## CuIn4AlSe8 (P-42m)
TASK results
computed band gap: 1.1 eV

## NaCaAsO4 (I-4)
HSE12s results
computed band gap: 5.9 eV

## MoRhAl (Imm2), lattice parameters set to MoRhCu values
WC results
computed band gap: 0.0 eV

## Sc3SbTe2 (Immm)
r²SCAN results
computed band gap: 0.0 eV

## strontium metavanadate (SrV2O6) (C2/m), +2.4% biaxial strain in (010), no Poisson relaxation
mTASK results
computed band gap: 3.6 eV

## Ba4Zn2As3P (Cm)
rSCAN results
computed band gap: 0.9 eV

## Ca4Cd2SbAsBi2 (Cm), lattice parameters set to Ca4Zn2SbAsBi2 values
HSE06 results
computed band gap: 0.8 eV

## Ga2AlAsN2 (P3m1)
HISS results
computed band gap: 0.0 eV

## ScRhPt2 (P4/mmm), under uniaxial strain of -2% in the [100] direction
PBEsol+DMFT results
computed band gap: 0.0 eV

## Ca2MgS3 (P-3m1)
HSE06 results
computed band gap: 3.6 eV

## CdCuZn2 (P4/mmm), lattice parameters set to AgCuZn2 values
SCAN results
computed band gap: 0.0 eV

## Ca2Cd2AsS2Cl (Imm2), on the lattice of Ca2Mg2AsS2Cl
r2SCAN+D3(BJ)-ATM results
computed band gap: 1.2 eV